Computed values

Formula, Symmetry, Theory, Result
Cu2ZnGeTe4, I-4, r2SCAN+rVV10, 11 component of the elastic stiffness tensor in Voigt notation 80.3 GPa; 12 component of the elastic stiffness tensor in Voigt notation 45.7 GPa; 13 component of the elastic stiffness tensor in Voigt notation 45.6 GPa; 33 component of the elastic stiffness tensor in Voigt notation 79.2 GPa; 44 component of the elastic stiffness tensor in Voigt notation 36.4 GPa; 66 component of the elastic stiffness tensor in Voigt notation 36.6 GPa
cubic disilver chromate, Fd-3m, r²SCAN, 11 component of the elastic stiffness tensor in Voigt notation 112 GPa; 12 component of the elastic stiffness tensor in Voigt notation 86.3 GPa; 44 component of the elastic stiffness tensor in Voigt notation 16.5 GPa
tetragonal Ba₂Zn₃Ga₄Sn, P-4m2, r²SCAN, 11 component of the elastic stiffness tensor in Voigt notation 82.4 GPa; 12 component of the elastic stiffness tensor in Voigt notation 30.6 GPa; 13 component of the elastic stiffness tensor in Voigt notation 39.2 GPa; 33 component of the elastic stiffness tensor in Voigt notation 84.4 GPa; 66 component of the elastic stiffness tensor in Voigt notation 31.8 GPa
BaMg11Zn, C2/m, r²SCAN, 46 component of the elastic stiffness tensor in Voigt notation 0.5 GPa
V4OF11, P1, r2SCAN+U, 45 component of the elastic stiffness tensor in Voigt notation -0.6 GPa; 46 component of the elastic stiffness tensor in Voigt notation -1.0 GPa; 56 component of the elastic stiffness tensor in Voigt notation -5.4 GPa
InAl3N4, Cm, r²SCAN, 44 component of the elastic stiffness tensor in Voigt notation 98.7 GPa; 55 component of the elastic stiffness tensor in Voigt notation 108 GPa; 66 component of the elastic stiffness tensor in Voigt notation 96.0 GPa; 15 component of the elastic stiffness tensor in Voigt notation 20.3 GPa; 25 component of the elastic stiffness tensor in Voigt notation -9.5 GPa; 35 component of the elastic stiffness tensor in Voigt notation -6.9 GPa
tetragonal GaGeMoO₆, P4₂nm, r2SCAN+U, 11 component of the elastic stiffness tensor in Voigt notation 330 GPa; 12 component of the elastic stiffness tensor in Voigt notation 197 GPa; 13 component of the elastic stiffness tensor in Voigt notation 175 GPa; 33 component of the elastic stiffness tensor in Voigt notation 485 GPa; 44 component of the elastic stiffness tensor in Voigt notation 138 GPa; 66 component of the elastic stiffness tensor in Voigt notation 229 GPa
monoclinic GaTeSe₂, Pm, r2SCAN+rVV10, 46 component of the elastic stiffness tensor in Voigt notation 0.2 GPa
monoclinic Ag₂Zn₄Al₃, C2/m, r²SCAN, 44 component of the elastic stiffness tensor in Voigt notation 23.9 GPa; 55 component of the elastic stiffness tensor in Voigt notation 42.3 GPa; 66 component of the elastic stiffness tensor in Voigt notation 19.8 GPa; 15 component of the elastic stiffness tensor in Voigt notation -6.6 GPa; 25 component of the elastic stiffness tensor in Voigt notation 3.1 GPa; 35 component of the elastic stiffness tensor in Voigt notation 14.9 GPa
Li3NbO4, I4/mmm, r²SCAN, 11 component of the elastic stiffness tensor in Voigt notation 363 GPa; 12 component of the elastic stiffness tensor in Voigt notation 90.2 GPa; 13 component of the elastic stiffness tensor in Voigt notation 51.2 GPa; 33 component of the elastic stiffness tensor in Voigt notation 118 GPa; 44 component of the elastic stiffness tensor in Voigt notation 106 GPa; 66 component of the elastic stiffness tensor in Voigt notation 118 GPa
tetragonal Pd₅InBi₂, I4/mmm, r²SCAN, 11 component of the elastic stiffness tensor in Voigt notation 159 GPa; 12 component of the elastic stiffness tensor in Voigt notation 66.6 GPa; 13 component of the elastic stiffness tensor in Voigt notation 100 GPa; 33 component of the elastic stiffness tensor in Voigt notation 102 GPa; 44 component of the elastic stiffness tensor in Voigt notation 33.4 GPa; 66 component of the elastic stiffness tensor in Voigt notation 6.2 GPa
tetragonal La₂CoPd₃Ge₄, P4mm, r²SCAN, 11 component of the elastic stiffness tensor in Voigt notation 186 GPa; 12 component of the elastic stiffness tensor in Voigt notation 63.8 GPa; 13 component of the elastic stiffness tensor in Voigt notation 107 GPa; 33 component of the elastic stiffness tensor in Voigt notation 170 GPa; 44 component of the elastic stiffness tensor in Voigt notation 58.2 GPa; 66 component of the elastic stiffness tensor in Voigt notation 22.3 GPa
monoclinic Zn₂MnO₃, Cc, r2SCAN+U, 11 component of the elastic stiffness tensor in Voigt notation 201 GPa; 12 component of the elastic stiffness tensor in Voigt notation 118 GPa; 13 component of the elastic stiffness tensor in Voigt notation 100 GPa; 22 component of the elastic stiffness tensor in Voigt notation 201 GPa; 23 component of the elastic stiffness tensor in Voigt notation 101 GPa; 33 component of the elastic stiffness tensor in Voigt notation 209 GPa
monoclinic Ni₂RhSe₆, C2/m, r2SCAN+rVV10, 11 component of the elastic stiffness tensor in Voigt notation 76.2 GPa; 12 component of the elastic stiffness tensor in Voigt notation 33.8 GPa; 13 component of the elastic stiffness tensor in Voigt notation 54.8 GPa; 22 component of the elastic stiffness tensor in Voigt notation 167 GPa; 23 component of the elastic stiffness tensor in Voigt notation 62.5 GPa; 33 component of the elastic stiffness tensor in Voigt notation 108 GPa
monoclinic Ba₃Zn₂Ga₂, C2/m, r²SCAN, 44 component of the elastic stiffness tensor in Voigt notation 5.6 GPa; 55 component of the elastic stiffness tensor in Voigt notation 8.1 GPa; 66 component of the elastic stiffness tensor in Voigt notation 9.2 GPa; 15 component of the elastic stiffness tensor in Voigt notation 8.2 GPa; 25 component of the elastic stiffness tensor in Voigt notation 0.9 GPa; 35 component of the elastic stiffness tensor in Voigt notation 5.1 GPa
AgSnTeO6, C2/c, r²SCAN, 44 component of the elastic stiffness tensor in Voigt notation 28.8 GPa; 55 component of the elastic stiffness tensor in Voigt notation 27.2 GPa; 66 component of the elastic stiffness tensor in Voigt notation 58.7 GPa; 15 component of the elastic stiffness tensor in Voigt notation 1.7 GPa; 25 component of the elastic stiffness tensor in Voigt notation 2.5 GPa; 35 component of the elastic stiffness tensor in Voigt notation 11.0 GPa
monoclinic HfTi₂NiPd₃As₄, Pm, r²SCAN, 11 component of the elastic stiffness tensor in Voigt notation 179 GPa; 12 component of the elastic stiffness tensor in Voigt notation 106 GPa; 13 component of the elastic stiffness tensor in Voigt notation 97.2 GPa; 22 component of the elastic stiffness tensor in Voigt notation 202 GPa; 23 component of the elastic stiffness tensor in Voigt notation 117 GPa; 33 component of the elastic stiffness tensor in Voigt notation 260 GPa
RbBiSiS4, P21/c, r2SCAN+rVV10, 46 component of the elastic stiffness tensor in Voigt notation -0.4 GPa
monoclinic LaCu₃P₂, C2/m, r²SCAN, 44 component of the elastic stiffness tensor in Voigt notation 40.6 GPa; 55 component of the elastic stiffness tensor in Voigt notation 44.0 GPa; 66 component of the elastic stiffness tensor in Voigt notation 35.0 GPa; 15 component of the elastic stiffness tensor in Voigt notation 7.0 GPa; 25 component of the elastic stiffness tensor in Voigt notation 27.5 GPa; 35 component of the elastic stiffness tensor in Voigt notation 7.0 GPa
orthorhombic Ba₂MgSb₂, Ibam, r2SCAN+rVV10, 44 component of the elastic stiffness tensor in Voigt notation 13.3 GPa; 55 component of the elastic stiffness tensor in Voigt notation 19.4 GPa; 66 component of the elastic stiffness tensor in Voigt notation 14.9 GPa
triclinic C₆H₂O₂N₂Cl₂, P-1, r2SCAN+rVV10, 24 component of the elastic stiffness tensor in Voigt notation -0.3 GPa; 25 component of the elastic stiffness tensor in Voigt notation 0.5 GPa; 26 component of the elastic stiffness tensor in Voigt notation 6.0 GPa; 34 component of the elastic stiffness tensor in Voigt notation 6.3 GPa; 35 component of the elastic stiffness tensor in Voigt notation -4.9 GPa; 36 component of the elastic stiffness tensor in Voigt notation 1.5 GPa
tetragonal Ti₅Fe₄Ni, P4/mmm, r²SCAN, 11 component of the elastic stiffness tensor in Voigt notation 230 GPa; 12 component of the elastic stiffness tensor in Voigt notation 51.3 GPa; 13 component of the elastic stiffness tensor in Voigt notation 75.9 GPa; 33 component of the elastic stiffness tensor in Voigt notation 268 GPa; 44 component of the elastic stiffness tensor in Voigt notation 70.6 GPa; 66 component of the elastic stiffness tensor in Voigt notation 67.4 GPa
orthorhombic nickel bismuthide, Cmcm, r²SCAN, 11 component of the elastic stiffness tensor in Voigt notation 136 GPa; 12 component of the elastic stiffness tensor in Voigt notation 78.8 GPa; 13 component of the elastic stiffness tensor in Voigt notation 80.0 GPa; 22 component of the elastic stiffness tensor in Voigt notation 125 GPa; 23 component of the elastic stiffness tensor in Voigt notation 87.0 GPa; 33 component of the elastic stiffness tensor in Voigt notation 120 GPa
monoclinic AuIrS₄, P2/m, r²SCAN, 11 component of the elastic stiffness tensor in Voigt notation 111 GPa; 12 component of the elastic stiffness tensor in Voigt notation 54.7 GPa; 13 component of the elastic stiffness tensor in Voigt notation 12.9 GPa; 22 component of the elastic stiffness tensor in Voigt notation 220 GPa; 23 component of the elastic stiffness tensor in Voigt notation 40.4 GPa; 33 component of the elastic stiffness tensor in Voigt notation 129 GPa